Calculated properties

gaseous CoClBr2, name: dibromochlorocobalt by G0W0@ωB97X-D3(BJ)//ωB97X-D3(BJ) (remark: not checked against measurements) → binding energy of occupied level 13 (counted from the highest, with levels of like energy grouped) 12.7 eV, binding energy of occupied level 14 (counted from the highest, with levels of like energy grouped) 12.8 eV, binding energy of occupied level 15 (counted from the highest, with levels of like energy grouped) 12.8 eV, binding energy of occupied level 16 (counted from the highest, with levels of like energy grouped) 13.0 eV, binding energy of occupied level 17 (counted from the highest, with levels of like energy grouped) 13.7 eV, binding energy of occupied level 18 (counted from the highest, with levels of like energy grouped) 13.9 eV
gaseous Cu(acac)2, name: bis(acetylacetonato)copper by G0W0@ωB97X-D3(BJ)//ωB97X-D3(BJ) (remark: not checked against measurements) → binding energy of occupied level 13 (counted from the highest, with levels of like energy grouped) 11.4 eV, binding energy of occupied level 14 (counted from the highest, with levels of like energy grouped) 11.5 eV, binding energy of occupied level 15 (counted from the highest, with levels of like energy grouped) 12.0 eV, binding energy of occupied level 16 (counted from the highest, with levels of like energy grouped) 12.1 eV, binding energy of occupied level 17 (counted from the highest, with levels of like energy grouped) 12.1 eV, binding energy of occupied level 18 (counted from the highest, with levels of like energy grouped) 12.3 eV
gaseous TiCpCl3, name: trichloro(cyclopentadienyl)titanium by G0W0@ωB97X-D3(BJ)//ωB97X-D3(BJ) (remark: not checked against measurements) → binding energy of occupied level 13 (counted from the highest, with levels of like energy grouped) 24.2 eV, binding energy of occupied level 14 (counted from the highest, with levels of like energy grouped) 28.3 eV
gaseous Hf(EtCp)(NMe2)3, name: tris(dimethylamido)(ethylcyclopentadienyl)hafnium by G0W0@ωB97X-D3(BJ)//ωB97X-D3(BJ) (remark: not checked against measurements) → binding energy of occupied level 13 (counted from the highest, with levels of like energy grouped) 14.5 eV, binding energy of occupied level 14 (counted from the highest, with levels of like energy grouped) 14.9 eV, binding energy of occupied level 15 (counted from the highest, with levels of like energy grouped) 15.0 eV, binding energy of occupied level 16 (counted from the highest, with levels of like energy grouped) 15.3 eV, binding energy of occupied level 17 (counted from the highest, with levels of like energy grouped) 15.7 eV, binding energy of occupied level 18 (counted from the highest, with levels of like energy grouped) 16.7 eV
gaseous MnCp(CO)(NH3), name: ammine(carbonyl)(cyclopentadienyl)manganese by G0W0@ωB97X-D3(BJ)//ωB97X-D3(BJ) (remark: not checked against measurements; a ground state's spin is unsure) → binding energy of occupied level 13 (counted from the highest, with levels of like energy grouped) 13.5 eV, binding energy of occupied level 14 (counted from the highest, with levels of like energy grouped) 13.7 eV, binding energy of occupied level 15 (counted from the highest, with levels of like energy grouped) 14.0 eV, binding energy of occupied level 16 (counted from the highest, with levels of like energy grouped) 16.9 eV, binding energy of occupied level 17 (counted from the highest, with levels of like energy grouped) 17.1 eV, binding energy of occupied level 18 (counted from the highest, with levels of like energy grouped) 17.2 eV
gaseous PtCl2(CO), name: carbonyldichloroplatinum by G0W0@ωB97X-D3(BJ)//ωB97X-D3(BJ) (remark: not checked against measurements) → binding energy of occupied level 13 (counted from the highest, with levels of like energy grouped) 24.7 eV, binding energy of occupied level 14 (counted from the highest, with levels of like energy grouped) 36.8 eV
gaseous HfCp2Me2, name: bis(cyclopentadienyl)dimethylhafnium by G0W0@ωB97X-D3(BJ)//ωB97X-D3(BJ) (remark: not checked against measurements) → binding energy of occupied level 13 (counted from the highest, with levels of like energy grouped) 20.7 eV, binding energy of occupied level 14 (counted from the highest, with levels of like energy grouped) 22.6 eV, binding energy of occupied level 15 (counted from the highest, with levels of like energy grouped) 27.1 eV, binding energy of occupied level 16 (counted from the highest, with levels of like energy grouped) 39.2 eV
gaseous WOBr, name: bromooxotungsten by G0W0@ωB97X-D3(BJ)//ωB97X-D3(BJ) (remark: not checked against measurements) → binding energy of occupied level 13 (counted from the highest, with levels of like energy grouped) 28.6 eV
gaseous WF5(SMe), name: pentafluoro(methanethiolato)tungsten by G0W0@ωB97X-D3(BJ)//ωB97X-D3(BJ) (remark: not checked against measurements) → binding energy of occupied level 13 (counted from the highest, with levels of like energy grouped) 17.1 eV, binding energy of occupied level 14 (counted from the highest, with levels of like energy grouped) 17.6 eV, binding energy of occupied level 15 (counted from the highest, with levels of like energy grouped) 18.0 eV, binding energy of occupied level 16 (counted from the highest, with levels of like energy grouped) 18.1 eV, binding energy of occupied level 17 (counted from the highest, with levels of like energy grouped) 18.8 eV, binding energy of occupied level 18 (counted from the highest, with levels of like energy grouped) 21.3 eV
gaseous Ir(MeCp)(cod), name: (1,5-cyclooctadiene)(methylcyclopentadienyl)iridium by G0W0@ωB97X-D3(BJ)//ωB97X-D3(BJ) (remark: not checked against measurements) → binding energy of occupied level 13 (counted from the highest, with levels of like energy grouped) 12.6 eV, binding energy of occupied level 14 (counted from the highest, with levels of like energy grouped) 12.9 eV, binding energy of occupied level 15 (counted from the highest, with levels of like energy grouped) 13.0 eV, binding energy of occupied level 16 (counted from the highest, with levels of like energy grouped) 13.6 eV, binding energy of occupied level 17 (counted from the highest, with levels of like energy grouped) 14.0 eV, binding energy of occupied level 18 (counted from the highest, with levels of like energy grouped) 14.6 eV
gaseous NFCl, name: chlorofluoronitrogen by G0W0@ωB97X-D3(BJ)//ωB97X-D3(BJ) (remark: not checked against measurements) → binding energy of occupied level 13 (counted from the highest, with levels of like energy grouped) 24.2 eV, binding energy of occupied level 14 (counted from the highest, with levels of like energy grouped) 29.1 eV, binding energy of occupied level 15 (counted from the highest, with levels of like energy grouped) 29.6 eV, binding energy of occupied level 16 (counted from the highest, with levels of like energy grouped) 39.7 eV
gaseous CoCp(CO)(NH3), name: ammine(carbonyl)(cyclopentadienyl)cobalt by G0W0@ωB97X-D3(BJ)//ωB97X-D3(BJ) (remark: not checked against measurements; a ground state's spin is unsure) → binding energy of occupied level 13 (counted from the highest, with levels of like energy grouped) 12.5 eV, binding energy of occupied level 14 (counted from the highest, with levels of like energy grouped) 13.0 eV, binding energy of occupied level 15 (counted from the highest, with levels of like energy grouped) 13.1 eV, binding energy of occupied level 16 (counted from the highest, with levels of like energy grouped) 13.2 eV, binding energy of occupied level 17 (counted from the highest, with levels of like energy grouped) 14.8 eV, binding energy of occupied level 18 (counted from the highest, with levels of like energy grouped) 14.9 eV
gaseous Pt(PF3)4, name: tetrakis(trifluorophosphine)platinum by G0W0@ωB97X-D3(BJ)//ωB97X-D3(BJ) (remark: not checked against measurements) → binding energy of occupied level 13 (counted from the highest, with levels of like energy grouped) 38.5 eV, binding energy of occupied level 14 (counted from the highest, with levels of like energy grouped) 40.0 eV
gaseous RhCl2(NH2), name: amidodichlororhodium by G0W0@ωB97X-D3(BJ)//ωB97X-D3(BJ) (remark: not checked against measurements; a ground state's spin is unsure) → binding energy of occupied level 13 (counted from the highest, with levels of like energy grouped) 24.5 eV, binding energy of occupied level 14 (counted from the highest, with levels of like energy grouped) 28.1 eV
gaseous WSCl3, name: trichlorosulfidotungsten by G0W0@ωB97X-D3(BJ)//ωB97X-D3(BJ) (remark: not checked against measurements) → binding energy of occupied level 13 (counted from the highest, with levels of like energy grouped) 25.1 eV, binding energy of occupied level 14 (counted from the highest, with levels of like energy grouped) 25.6 eV
gaseous SnH(NH2)2, name: diamidohydridotin by G0W0@ωB97X-D3(BJ)//ωB97X-D3(BJ) (remark: not checked against measurements) → binding energy of occupied level 13 (counted from the highest, with levels of like energy grouped) 25.9 eV, binding energy of occupied level 14 (counted from the highest, with levels of like energy grouped) 26.3 eV
gaseous Ru(MeCp)(dmpd), name: (2,4-dimethylpentadienyl)(methylcyclopentadienyl)ruthenium by G0W0@ωB97X-D3(BJ)//ωB97X-D3(BJ) (remark: not checked against measurements) → binding energy of occupied level 13 (counted from the highest, with levels of like energy grouped) 13.3 eV, binding energy of occupied level 14 (counted from the highest, with levels of like energy grouped) 13.4 eV, binding energy of occupied level 15 (counted from the highest, with levels of like energy grouped) 13.8 eV, binding energy of occupied level 16 (counted from the highest, with levels of like energy grouped) 14.4 eV, binding energy of occupied level 17 (counted from the highest, with levels of like energy grouped) 14.7 eV, binding energy of occupied level 18 (counted from the highest, with levels of like energy grouped) 15.0 eV
gaseous MoO2Cl(OtBu), name: (tert-butoxo)chlorodioxomolybdenum by G0W0@ωB97X-D3(BJ)//ωB97X-D3(BJ) (remark: not checked against measurements) → binding energy of occupied level 13 (counted from the highest, with levels of like energy grouped) 14.7 eV, binding energy of occupied level 14 (counted from the highest, with levels of like energy grouped) 14.9 eV, binding energy of occupied level 15 (counted from the highest, with levels of like energy grouped) 16.2 eV, binding energy of occupied level 16 (counted from the highest, with levels of like energy grouped) 16.9 eV, binding energy of occupied level 17 (counted from the highest, with levels of like energy grouped) 19.3 eV, binding energy of occupied level 18 (counted from the highest, with levels of like energy grouped) 23.2 eV
gaseous Co(CO)(NO)(SMe2), name: carbonyl(dimethyl sulfide)(nitrosyl)cobalt by G0W0@ωB97X-D3(BJ)//ωB97X-D3(BJ) (remark: not checked against measurements; spin-contaminated) → binding energy of occupied level 13 (counted from the highest, with levels of like energy grouped) 12.9 eV, binding energy of occupied level 14 (counted from the highest, with levels of like energy grouped) 13.7 eV, binding energy of occupied level 15 (counted from the highest, with levels of like energy grouped) 13.8 eV, binding energy of occupied level 16 (counted from the highest, with levels of like energy grouped) 14.8 eV, binding energy of occupied level 17 (counted from the highest, with levels of like energy grouped) 15.0 eV, binding energy of occupied level 18 (counted from the highest, with levels of like energy grouped) 15.1 eV
gaseous ZrF4(PMe3), name: tetrafluoro(trimethylphosphine)zirconium by G0W0@ωB97X-D3(BJ)//ωB97X-D3(BJ) (remark: not checked against measurements) → binding energy of occupied level 13 (counted from the highest, with levels of like energy grouped) 25.1 eV, binding energy of occupied level 14 (counted from the highest, with levels of like energy grouped) 34.3 eV, binding energy of occupied level 15 (counted from the highest, with levels of like energy grouped) 35.5 eV, binding energy of occupied level 16 (counted from the highest, with levels of like energy grouped) 39.4 eV
gaseous SiH2(NiPr2), name: (diisopropylamido)dihydridosilicon by G0W0@ωB97X-D3(BJ)//ωB97X-D3(BJ) (remark: not checked against measurements) → binding energy of occupied level 13 (counted from the highest, with levels of like energy grouped) 14.7 eV, binding energy of occupied level 14 (counted from the highest, with levels of like energy grouped) 15.0 eV, binding energy of occupied level 15 (counted from the highest, with levels of like energy grouped) 15.5 eV, binding energy of occupied level 16 (counted from the highest, with levels of like energy grouped) 16.2 eV, binding energy of occupied level 17 (counted from the highest, with levels of like energy grouped) 17.1 eV, binding energy of occupied level 18 (counted from the highest, with levels of like energy grouped) 18.9 eV
gaseous MnCp(CO)(SMe2), name: carbonyl(cyclopentadienyl)(dimethyl sulfide)manganese by G0W0@ωB97X-D3(BJ)//ωB97X-D3(BJ) (remark: not checked against measurements) → binding energy of occupied level 13 (counted from the highest, with levels of like energy grouped) 12.6 eV, binding energy of occupied level 14 (counted from the highest, with levels of like energy grouped) 12.8 eV, binding energy of occupied level 15 (counted from the highest, with levels of like energy grouped) 13.4 eV, binding energy of occupied level 16 (counted from the highest, with levels of like energy grouped) 13.5 eV, binding energy of occupied level 17 (counted from the highest, with levels of like energy grouped) 13.8 eV, binding energy of occupied level 18 (counted from the highest, with levels of like energy grouped) 14.0 eV
gaseous BMe(NEt2), name: (diethylamido)(methyl)boron by G0W0@ωB97X-D3(BJ)//ωB97X-D3(BJ) (remark: not checked against measurements) → binding energy of occupied level 13 (counted from the highest, with levels of like energy grouped) 19.8 eV, binding energy of occupied level 14 (counted from the highest, with levels of like energy grouped) 21.0 eV, binding energy of occupied level 15 (counted from the highest, with levels of like energy grouped) 22.3 eV, binding energy of occupied level 16 (counted from the highest, with levels of like energy grouped) 23.4 eV, binding energy of occupied level 17 (counted from the highest, with levels of like energy grouped) 24.6 eV, binding energy of occupied level 18 (counted from the highest, with levels of like energy grouped) 28.1 eV
gaseous CF2=CH, name: 2,2-difluorovinyl radical by G0W0@ωB97X-D3(BJ)//ωB97X-D3(BJ) (remark: not checked against measurements) → binding energy of occupied level 13 (counted from the highest, with levels of like energy grouped) 26.0 eV, binding energy of occupied level 14 (counted from the highest, with levels of like energy grouped) 38.4 eV, binding energy of occupied level 15 (counted from the highest, with levels of like energy grouped) 40.3 eV